crystal, symmetry, case, functional, remark, result
AlK₂LiP₂, "Ibam, #72", Vac_Al, r2SCAN with HSE06 band edges, further charges may be stable, number of unpaired electrons in the +2 charge state 1; number of unpaired electrons in the -2 charge state 1; number of unpaired electrons in the -3 charge state 0.00
rock-salt CaSe, -, "(210) slab, terminated by CaSe over CaSe", r2SCAN+rVV10, -, directionally averaged tensile surface stress 0.5 N/m
Si, -, P_Si–Niᵢ complex, HSE06, -, binding energy (energy released on pairing) for P_Si• + Niᵢ× → (P_Si-Niᵢ)• -0.04 eV; binding energy (energy released on pairing) for P_Si• + Niᵢ× + e⁻ → (P_Si-Niᵢ)× -0.01 eV
BaMgO₂, "Cmcm, #63", "Oᵢ, in the growth limit that most favours this defect", r2SCAN with HSE06 band edges, further charges may be stable, defect formation energy of the 0 charge state for E_F at the valence band edge 1.40 eV; defect formation energy of the -1 charge state for E_F at the valence band edge 4.14 eV; defect formation energy of the -2 charge state for E_F at the valence band edge 7.48 eV
Ba₂F₆Ni, "I4/mmm, #139", "(103) slab, terminated by a half-occupied layer of F over F and F, from the bulk band edges", r2SCAN+U, -, conduction band minimum below the vacuum level 2.45 eV
As₄CdGeIn₂, "I-42m, #121", Al_Ge, r2SCAN+rVV10 with HSE06 band edges, -, charge-state transition level (0/1−) referenced to the VBM 0.02 eV; charge-state transition level (0/1−) under the CBM 0.45 eV
LaMg2Al9, R-3m, "(01-12) surface, ending in 3 Al over Mg", r2SCAN, -, directionally averaged tensile surface stress 0.8 N/m
BeKO₄P, "Pna2₁, #33", Oᵢ, r2SCAN with HSE06 band edges, -, charge-state transition level (1+/0) referenced to the VBM 1.35 eV; charge-state transition level (1+/0) under the CBM 5.86 eV; charge-state transition level (0/1−) referenced to the VBM 3.37 eV; charge-state transition level (0/1−) under the CBM 3.83 eV; charge-state transition level (1−/2−) referenced to the VBM 4.42 eV; charge-state transition level (1−/2−) under the CBM 2.78 eV